{"compound": "α-quartz SiO2(0001) with 9.7 geminal silanols per nm²", "system": "surface O atom (bonded to H and Si, and to Al of the adsorbate; donating an H bond to O; 0.1 Å above the adsorbate-free surface's top heavy atom) beside intact adsorbed AlCl3, coverage 0.70 per nm²", "method": "HSE06 ΔSCF on r2SCAN+rVV10 geometries", "remark": "its lab check passed, but had no case like this", "O 1s XPS binding energy referred to the vacuum level of the surface before adsorption and calibrated to a single measured peak [eV]": 539.52, "ΔBE(O 1s) vs. the substrate peak [eV]": 1.54}
{"compound": "amorphous HfO2 surface at a coverage of 6.7 OH per nm²", "system": "O atom (bonded to C and Hf; accepting an H bond from O) of intact adsorbed Hf(OMe)4, adsorbate coverage of 0.84 per nm²", "method": "HSE06 ΔSCF on r2SCAN+rVV10 geometries", "remark": "its lab check passed, but had no case like this; one small patch, and a learned potential made the glass", "O 1s XPS binding energy referred to the vacuum level of the surface before adsorption and calibrated to a single measured peak [eV]": 535.90, "ΔBE(O 1s) vs. the substrate peak [eV]": 1.55}
{"compound": "hydroxylated α-Al2O3(0001) termination with 15.3 μ-OH/nm²", "system": "surface O atom (bonded to H and 2 Al, and to Zn of the adsorbate; donating 2 H bonds to O; level with the adsorbate-free surface's top heavy atom; one of 2 alike) beside intact adsorbed ZnCl2, adsorbate coverage of 0.73 per nm²", "method": "r2SCAN ΔSCF on r2SCAN+rVV10 geometries", "remark": "its lab check passed, but had no case like this", "O 1s XPS binding energy referred to the vacuum level of the surface before adsorption and calibrated to a single measured peak [eV]": 536.00, "ΔBE(O 1s) vs. the substrate peak [eV]": 1.76, "O 1s core-level shift excluding final-state screening, relative to the same line of the substrate [eV]": 1.31, "core-hole screening contribution to the O 1s BE shift relative to the substrate signal [eV]": 0.45}